Neutral As on the Ti site in a sheet of Ti₂SiAsTe₂ (24-atom cell, chemical potentials of the pure elements) was studied in HSE06 (remark: doubtful: it includes the strain energy of another functional's geometry), where its E_form equals 3.75 eV.